1. bare Ag(111), ordered monolayer of the thiol C12H23F3S (R-SH → RS* + ½ H2, R = 12,12,12-trifluorododecyl): r2SCAN+rVV10 on rev-vdW-DF2 geometries (remark: not checked against measurements; without the metal adatoms that real thiolates bind; a small difference, which magnifies errors) incremental reaction energy per added molecule (3.47 → 3.97 nm⁻², negative if exothermic) -1.9 eV, incremental reaction energy per added molecule (3.97 → 4.63 nm⁻², negative if exothermic) -1.9 eV
2. clean Al(111) single-crystal surface, ordered monolayer of the thiol C12H26S (R-SH → RS* + ½ H2, R = dodecyl): BEEF-vdW on rev-vdW-DF2 geometries (remark: not checked against measurements; a thicker slab binds a little more weakly; a small difference, which magnifies errors) incremental reaction energy per added molecule (3.63 → 4.15 nm⁻², negative if exothermic) -1.5 eV, incremental reaction energy per added molecule (4.15 → 4.84 nm⁻², negative if exothermic) -0.3 eV
3. bare Ir(111), ordered monolayer of the amine C8H19N (R-NH2 → RNH2*, R = octyl): BEEF-vdW on rev-vdW-DF2 geometries (remark: not checked against measurements; a thicker slab probably binds a little more strongly; a small difference, which magnifies errors) incremental reaction energy per added molecule (3.93 → 4.49 nm⁻², negative if exothermic) -0.6 eV, incremental reaction energy per added molecule (4.49 → 5.24 nm⁻², negative if exothermic) -0.8 eV
4. clean Rh(111) single-crystal surface, ordered monolayer of the sulfonic acid C4H10O3S (R-SO3H → RSO3* + ½ H2, R = butyl): optB88-vdW on rev-vdW-DF2 geometries (remark: not checked against measurements; a small difference, which magnifies errors) incremental reaction energy per added molecule (3.22 → 4.02 nm⁻², negative if exothermic) -1.5 eV, incremental reaction energy per added molecule (4.02 → 4.60 nm⁻², negative if exothermic) -2.0 eV
5. clean GaN(10-10), ordered monolayer of the carboxylic acid C12H22O2 (R-COOH → RCOO* + H*, R = undec-10-enyl, H* on a surface anion): r2SCAN+rVV10 on rev-vdW-DF2 geometries (remark: not checked against measurements; a small difference, which magnifies errors) incremental reaction energy per added molecule (2.43 → 3.04 nm⁻², negative if exothermic) -4.7 eV, incremental reaction energy per added molecule (3.04 → 4.06 nm⁻², negative if exothermic) -3.0 eV
6. adsorbate-free rutile-type TiO2(110), ordered monolayer of the phosphonic acid C4H11O3P (R-PO(OH)2 → RPO3H* + H*, R = butyl, H* on a surface anion): rev-vdW-DF2 (remark: not checked against measurements; sensitive to the slab's thickness; a small difference, which magnifies errors; at one density or more, protons moved, so the layer isn't quite the equation's product) incremental reaction energy per added molecule (2.61 → 3.49 nm⁻², negative if exothermic) -1.8 eV
7. hydrogen-terminated silicon (110) surface with a single hydrogen atom on every outermost silicon atom, ordered monolayer of the alkyne C10H18 (Si-H* + R-C≡CH → Si-CH=CHR*, R = octyl): rev-vdW-DF2 (remark: not checked against measurements; a small difference, which magnifies errors) incremental reaction energy per added molecule (3.19 → 4.79 nm⁻², negative if exothermic) -2.5 eV
8. bare AlN(10-10), ordered monolayer of the phosphonic acid C2H7O3P (R-PO(OH)2 → RPO3H* + H*, R = ethyl, H* on a surface anion): rev-vdW-DF2 (remark: not checked against measurements; a small difference, which magnifies errors; at one density or more, protons moved, so the layer isn't quite the equation's product; at one density or more, the molecules pull a cation off the surface, and may etch it) incremental reaction energy per added molecule (3.24 → 4.32 nm⁻², negative if exothermic) -2.9 eV